CuCr2Te4 (Fd-3m): calculated and measured properties

### Density
| source | value | notes |
|---|---|---|
| lab | 6.67 g/cm³ | spinel |
| DFT-PBE | 6.39 g/cm³ | calculated |
| r²SCAN+rVV10 | 6.51 g/cm³ | calculated |
| DFT-r2SCAN | 6.41 g/cm³ | calculated |

### Net moment
| source | value | notes |
|---|---|---|
| lab | 0.704 μB | saturation moment per atom, normal spinel |
| r²SCAN+rVV10 | 0.78 μB/atom | calculated |
| DFT-r2SCAN | 0.783 μB/atom | calculated |
| DFT-PBE | 0.779 μB/atom | calculated |